Simulation summary

DFT (r2SCAN) run on CoZnRhO₄ (No. 91) finished: net moment = 0.57 μB/atom
DFT-PBEsol run on B2 ZrRu (No. 221) finished: density of states within about 0.2 eV of the Fermi level = 0.304 states/eV per atom, mean Fermi velocity = 6.464 10⁵ m/s, Drude plasma energy (mean over directions) = 4.938 eV, resistivity times mean free path, ρλ (mean over directions) = 15.87 10⁻¹⁶ Ω m²
DFT (r2SCAN) run on NbWCo₄ (No. 187), [0001], [11̄00] shear strain component = +1.2% finished: mean distance to the nearest neighbour = 2.451 Å, shortest distance from W to its first shell of neighbours = 2.680 Å, longest distance from W to its first shell of neighbours = 2.899 Å
DFT (LDA) run on SrScSn2Si2 (Amm2), -0.5% biaxial strain in the (001) plane finished: calculated band gap = 0.00 eV
r2SCAN+D3(BJ) run on SnO2 (Fd-3m) finished: mean electron mass = 0.30 m_e; vs experimental value: SnO2 (P42/mnm): electron mass = 0.3 m_e (density-of-states)
MACE-MPA-0 (machine-learned potential) run on MgTeO (No. 146) finished: energy of formation = -1.36 eV/atom
PET-OMat-S (machine-learned potential) run on hexagonal Laves phase HfFe₂ finished: energy of formation = -0.30 eV/atom
DFT-PBE run on InGaZnO₄ (No. 160), under biaxial strain of +1.5% in the (0001) plane finished: mean electron mass = 0.18 m_e; vs experimental value: unstrained InGaZnO4 (amorphous): electron mass = 0.34 m_e
DFT-PBEsol run on ordered Ga₀.₅Al₀.₅As (No. 8), ε_[100] = +1.5%, uniaxial finished: energy relative to the unstrained cell = 1.948 meV/atom, uniaxial stress, positive in tension = 1.841 GPa
DFT-PBEsol run on AuInSe₂ (No. 156) finished: density of states within about 0.2 eV of the Fermi level = 0.181 states/eV per atom, mean Fermi velocity = 3.442 10⁵ m/s
SevenNet-l3i5 (machine-learned potential) run on CrMn2GaN (P4/mmm), P4/mmm order with 33% unlike pairs finished: bulk modulus = 188 GPa
DFT-PBEsol run on Cs₂Pt₃S₂Se₂ (No. 42), +2% biaxial strain in (001), no Poisson relaxation (remark: doubtful) finished: mean electron mass = 1.01 m_e
r2SCAN+D3(BJ) run on Ti₄SSeTe₆, isolated sheet (remark: doubtful) finished: work function = 4.95 eV
WC run on Ni₂AgSn (No. 216) finished: density of states within about 0.2 eV of the Fermi level = 0.608 states/eV per atom, mean Fermi velocity = 5.775 10⁵ m/s
vdW-DF-cx run on MnAu₂ (No. 139), under biaxial strain of +2.4% in the (001) plane finished: net moment = 1.34 μB/atom; vs experimental value: unstrained MnAu2 (tetragonal, I4/mmm): saturation moment per atom = 1.16 μB (in a saturating field, field-induced ferromagnetic state, extrapolated to infinite field and 0 K, magnetization)
DFT-PBEsol run on YAlInN₃ (No. 156) finished: elastic Debye temperature = 558.5 K
SCAN run on IrCoNiAl3 (P3m1) finished: density of states within about 0.2 eV of the Fermi level = 0.279 states/eV per atom, spin polarisation near the Fermi level = 43.90 %, largest spin moment on one atom = 1.255 μB
DFT-PBEsol run on PtNiGe₂ (No. 26) finished: longest distance from Ge to its first shell of neighbours = 2.908 Å
DFT (r2SCAN) run on TaNbC2 (C2/m), -1.6% uniaxial strain along [001] finished: longest distance from Ta to its first shell of neighbours = 2.235 Å, mean transverse strain = 0.405 %
PET-OMAD-S (machine-learned potential) run on KLaNbTiO₆ (No. 216) finished: volume = 12.4 Å³/atom
optB88-vdW run on Li₅AgO₂S (No. 123) finished: calculated smallest direct gap = 2.580 eV
DFT (r2SCAN) run on Pb2TiMnO6 (P4/mmm), +2% biaxial strain in the (001) plane finished: density of states within about 0.2 eV of the Fermi level = 0.187 states/eV per atom, spin polarisation near the Fermi level = 65.97 %, largest spin moment on one atom = 2.971 μB
DFT-PBEsol run on Ga₂NAs (No. 156), +2.4% biaxial strain in (0001), no Poisson relaxation finished: mean distance to the nearest neighbour = 2.113 Å, shortest distance from N to its first shell of neighbours = 1.956 Å, longest distance from N to its first shell of neighbours = 2.171 Å
DFT-PBEsol run on LiOsO₃ (No. 167), +3% biaxial strain in (101̄0), no Poisson relaxation finished: mean distance to the nearest neighbour = 1.960 Å, shortest distance from Li to its first shell of neighbours = 1.972 Å, longest distance from Li to its first shell of neighbours = 1.996 Å